Calculations on gaseous FeH(CO)3 (name: tricarbonylhydridoiron) with ωB97X-D3(BJ) yield a distance between the iron and hydrogen atoms of 1.552 angstrom, a r(Fe-C) (center to ligand) of 1.823 angstrom, a smallest C–Fe–C valence angle of 100 °, a maximum C-Fe-C angle of 160 °, a smallest C–Fe–H bond angle of 80 ° and a largest carbon–iron–hydrogen bond angle of 180 °.
With ωB97X-D3(BJ), we obtain for gaseous FeH2(CO)2⁻ (doublet, anion of: dicarbonyldihydridoiron) a r(Fe-H) (center to ligand) of 1.592 angstrom, a r(Fe-C) (center to ligand) of 1.758 angstrom, an angle subtended at Fe by two C atoms of 101 °, a smallest C–Fe–H bond angle of 88 °, a largest carbon–iron–hydrogen bond angle of 171 ° and an angle subtended at Fe by two H atoms of 83 °.
With ωB97X-D3(BJ), we obtain for gaseous FeH2 (name: iron dihydride) a r(Fe-H) (center to ligand) of 1.656 angstrom and an angle subtended at Fe by two H atoms of 180 °.
Calculations on gaseous FeH(CO)3⁺ (triplet, cation of: tricarbonylhydridoiron) with ωB97X-D3(BJ) yield a distance between the iron and hydrogen atoms of 1.521 angstrom, a shortest central atom–ligand distance d(Fe–C) of 1.893 angstrom, a largest Fe–C separation between centre and ligand of 2.057 angstrom, a smallest C–Fe–C valence angle of 98 °, a maximum C-Fe-C angle of 162 ° and a smallest C–Fe–H bond angle of 79 °.
Calculations on gaseous FeH2(CO)⁻ (quartet, anion of: carbonyldihydridoiron) with ωB97X-D3(BJ) yield a r(Fe-H) (center to ligand) of 1.712 angstrom, a distance between the iron and carbon atoms of 1.816 angstrom, a smallest C–Fe–H bond angle of 115 °, a largest carbon–iron–hydrogen bond angle of 116 ° and an angle subtended at Fe by two H atoms of 129 °.
Calculations on gaseous FeH2(CO)4 (name: tetracarbonyldihydridoiron) with ωB97X-D3(BJ) yield a r(Fe-H) (center to ligand) of 1.509 angstrom, a shortest central atom–ligand distance d(Fe–C) of 1.794 angstrom, a largest Fe–C separation between centre and ligand of 1.821 angstrom, a smallest C–Fe–C valence angle of 99 °, a maximum C-Fe-C angle of 152 ° and a smallest C–Fe–H bond angle of 80 °.
Calculations on gaseous FeH2⁻ (quartet, anion of: iron dihydride) with ωB97X-D3(BJ) yield a r(Fe-H) (center to ligand) of 1.680 angstrom and an angle subtended at Fe by two H atoms of 180 °.